{"compound": "clean (111) facet of Pt", "system": "reaction Ru(tmm)(CO)3 → Ru(tmm)(CO)2* + CO* (Ru(tmm)(CO)3 = tricarbonyl(trimethylenemethane)ruthenium) at a full inhibitor layer of 3-hexyne (bound by hexyne → C6H9* + ½ H2; 3.0 per nm²), less one molecule per cell,, 1.67 nm² periodic slab, gas held at 10 Pa", "method": "transition-state theory on optB88-vdW//r²SCAN+rVV10", "remark": "not checked against measurements; from a constrained structure, not a true saddle; the product can fall back, so it assumes a further step that takes 1 s; the top may be a constrained point on the way into the layer; with estimated vibrations", "lg(r_net / s⁻¹) per site, competing pathways excluded, T = 150 °C": -2.4, "lg(r_net / s⁻¹) per site, competing pathways excluded, T = 250 °C": -4.5, "lg(r_net / s⁻¹) per site, competing pathways excluded, T = 350 °C": -5.9}
{"compound": "clean (110) facet of Mo", "system": "reaction [C8H17O3P]H* + MoO2Cl2 → [C8H17O3P]MoOCl2(OH)* at a full inhibitor layer of octylphosphonic acid (bound by OctPO3H2 → PC8H18O3* + ½ H2; 5.9 per nm²), less one molecule per cell,, 1.54 nm² supercell", "method": "r²SCAN+rVV10", "remark": "not checked against measurements; other bonds change too; the reference layer relaxed to a lower form", "reaction energy to the adsorbed products, relative to the separated reactants [eV]": -0.78}
{"compound": "a-SiO2 with a surface OH coverage of 4.1 per nm²", "system": "reaction Mo(CO)6 → Mo(CO)5* + CO at a full inhibitor layer of octylphosphonic acid (bound by OctPO3H2 + OH* → PC8H18O3* + H2O; 4.1 per nm²), less one molecule per cell,, 1.45 nm² periodic slab, gas held at 10 Pa", "method": "transition-state theory on optB88-vdW//r²SCAN+rVV10", "remark": "not checked against measurements; an unconfirmed saddle; one patch of a glass that a learned potential made; the reference layer relaxed to a lower form; the separated products may be too high; the slab has a lower form; with estimated vibrations", "lg(r_net / s⁻¹) per site, competing pathways excluded, T = 150 °C": -16.3, "lg(r_net / s⁻¹) per site, competing pathways excluded, T = 250 °C": -13.3, "lg(r_net / s⁻¹) per site, competing pathways excluded, T = 350 °C": -11.2}
{"compound": "clean (110) facet of W", "system": "tricarbonyl(cycloheptatriene)molybdenum adsorbed on a full inhibitor layer of butylphosphonic acid (bound by BuPO3H2 → PC4H10O3* + ½ H2; 5.4 per nm²), less one molecule per cell,, 1.48 nm² supercell", "method": "r²SCAN+rVV10", "remark": "the reference layer relaxed to a lower form", "closest O···H contact, O of the molecule to H of an inhibitor [angstrom]": 2.42, "elevation of the precursor's Mo above the highest non-hydrogen atom of the undisturbed layer [angstrom]": 1.9, "net Bader charge of the adsorbed molecule [e]": -0.32}
{"compound": "wurtzite-type CoO(0001) surface with a bridging OH coverage of 5.7 nm⁻² (model of the native oxide of Co)", "system": "reaction O-H* + MoO2Cl2 → O-MoO2Cl* + HCl at a full inhibitor layer of acetylacetone (enol) (bound by Hacac + OH* → C5H7O2* + H2O; 2.8 per nm²), less one molecule per cell,, 1.40 nm² periodic slab, gas held at 10 Pa", "method": "transition-state theory on optB88-vdW//r²SCAN+rVV10", "remark": "not checked against measurements; other bonds change too; this method nearly closes the oxide's gap; with estimated vibrations", "Arrhenius activation energy for desorption of the gaseous product at 400 °C [eV]": 0.50, "log10 k in s⁻¹ for the product desorption step at 400 °C": 12.5}
{"compound": "clean (0001) facet of Ru", "system": "reaction [C6H15O3Si]* + Ru(PhEt)(Et-chd) → [C6H15O3Si]Ru(PhEt)* + Et-chd (Ru(PhEt)(Et-chd) = (1-ethyl-1,4-cyclohexadiene)(ethylbenzene)ruthenium) at a full inhibitor layer of trimethoxy(propyl)silane (bound by Si(nPr)(OMe)3 → SiC6H15O3* + ½ H2; 1.9 per nm²), 1.57 nm² periodic slab, gas held at 10 Pa", "method": "transition-state theory on rev-vdW-DF2//r²SCAN+rVV10", "remark": "not checked against measurements; a spectator ligand has slipped on or left its metal; from a constrained structure, not a true saddle; the products lie above the transition state; with estimated vibrations", "lg(r_net / s⁻¹) per site, competing pathways excluded, T = 150 °C": -22.2, "lg(r_net / s⁻¹) per site, competing pathways excluded, T = 250 °C": -18.0, "lg(r_net / s⁻¹) per site, competing pathways excluded, T = 350 °C": -15.1}
{"compound": "Ru(0001) (bare) versus a-Si3N4 with 4.3 F nm⁻² and 4.3 NH nm⁻²", "system": "initial uptake of bis(ethylcyclopentadienyl)ruthenium with no inhibitor, partial pressure of the precursor: 10 Pa", "method": "transition-state theory on optB88-vdW//r²SCAN+rVV10 (no better than guessing on published processes)", "remark": "r2SCAN+rVV10 missed its lab check on sticking probabilities; first steps on ideal surfaces, not a film's selectivity; one patch of a glass that a learned potential made; the limits are for a further step that takes 1 s or no time; the slab has a lower form; this approach missed its lab check on selectivity; uptake on Ru(0001) may be too high", "lower limit of log10 of the uptake rate on ruthenium (0001) over that on fluorinated Si3N4 at 150 °C": 20.5, "upper limit of log10 of the uptake rate on Ru(0001) over that on fluorinated Si3N4 at 150 °C": 23.3}
{"compound": "pristine TiN(100)", "system": "reaction [C2H5S]* + Ru(tmm)(CO)3 → [C2H5S]Ru(tmm)(CO)2* + CO (Ru(tmm)(CO)3 = tricarbonyl(trimethylenemethane)ruthenium) at a full inhibitor layer of diethyl disulfide (bound by Et2S2 → 2 C2H5S*; 2.8 per nm²), less one molecule per cell,, 1.78 nm² supercell", "method": "optB88-vdW//r²SCAN+rVV10", "remark": "not checked against measurements; other bonds change too", "reaction energy to the adsorbed products, relative to the separated reactants [eV]": 0.01, "ΔE, separated reactants → separated products [eV]": 0.03}
{"compound": "a-Al2O3 with a surface OH coverage of 7.2 per nm²", "system": "reaction O-[C3H9Si]* + MoO2(acac)2 → O-MoO(acac)2(O[C3H9Si])* (MoO2(acac)2 = bis(acetylacetonato)dioxomolybdenum) at a full inhibitor layer of (dimethylamino)trimethylsilane (bound by SiMe3(NMe2) + H* → SiC3H9* + C2H7N; 2.7 per nm²), less one molecule per cell,, 1.11 nm² periodic slab, gas held at 10 Pa", "method": "transition-state theory on rev-vdW-DF2//r²SCAN+rVV10", "remark": "not checked against measurements; an unconfirmed saddle; crowded by its periodic images; one patch of a glass that a learned potential made; the slab has a lower form; with estimated vibrations", "lg(r_net / s⁻¹) per site, competing pathways excluded, T = 150 °C": -19.1, "lg(r_net / s⁻¹) per site, competing pathways excluded, T = 250 °C": -16.1, "lg(r_net / s⁻¹) per site, competing pathways excluded, T = 350 °C": -14.1}
{"compound": "Si0.5Ge0.5(100) with OH on each dimer's Si and H on its Ge, on alternate sides of the row", "system": "inhibitor layer of (dimethylamino)trimethylsilane (bound by SiMe3(NMe2) + H* → SiC3H9* + C2H7N), 1.22 nm² supercell", "method": "optB88-vdW//r²SCAN+rVV10", "remark": "r2SCAN+rVV10 missed its lab check on layers' densities and losses", "areal density at saturation (limit: no sites left, or further molecules bound more than 0.5 eV less strongly than the first) [molecules per nm²]": 3.3}
{"compound": "clean (111) facet of Cu", "system": "reaction [C6H6N]* + AlCl3 → Cl* + [C6H6N]AlCl2 at a full inhibitor layer of aniline (bound by aniline → C6H6N* + ½ H2; 5.4 per nm²), less one molecule per cell,, 1.48 nm² supercell", "method": "optB88-vdW//r²SCAN+rVV10", "remark": "not checked against measurements; a lower path may exist", "energy of the transition state with respect to the separated reactants [eV]": 0.13, "reaction barrier from the adsorbed state [eV]": 1.16}
{"compound": "a-Si3N4 [4.3 NH2 + 4.3 NH per nm²] in comparison with a-SiO2 [4.1 OH per nm²]", "system": "initial uptake of (cyclopentadienyl)tris(dimethylamido)hafnium with no inhibitor, partial pressure of the precursor: 10 Pa", "method": "transition-state theory on HSE06-D3(BJ)//r²SCAN+rVV10 (no better than guessing on published processes)", "remark": "r2SCAN+rVV10 missed its lab check on sticking probabilities; first steps on ideal surfaces, not a film's selectivity; one patch of a glass that a learned potential made; the slab has a lower form; this approach missed its lab check on selectivity; uptake on Si3N4 may be too low", "lg of the rate of uptake on Si3N4 divided by the rate of uptake on SiO2, T = 150 °C": -1.3, "lg of the rate of uptake on Si3N4 divided by the rate of uptake on SiO2, T = 250 °C": -2.6, "lg of the rate of uptake on Si3N4 divided by the rate of uptake on SiO2, T = 350 °C": -3.5}